r2SCAN+rVV10 gives rubidium indium selenide (RbInSe$_2$) in I4/mcm a formation energy of -1.11 eV per atom.

r2SCAN predicts that Na$_2$ZnSn$_4$Ge (sodium zinc tin germanide) in Cc has a formation energy of -0.17 eV per atom.

r2SCAN+rVV10 gives YCoWO6 in Pna21 a formation energy of -2.58 eV per atom.

r2SCAN gives Br3 Cd1 I1 Te1 Zn2 in C222$_1$ a formation energy of -0.83 eV per atom.

r2SCAN+rVV10 predicts that Dy5Se6S in C2/m has a formation energy of -2.23 eV per atom.

optB86b-vdW gives Cs$_2$BaIr intermetallic in Cmcm a formation energy of 0.26 eV per atom.

r2SCAN gives CaPt$_3$O$_6$ (calcium platinum oxide) in Immm a formation energy of -1.10 eV per atom.

r2SCAN+rVV10 gives Zr2Co2SnTe in P-4m2 a formation energy of -0.67 eV per atom.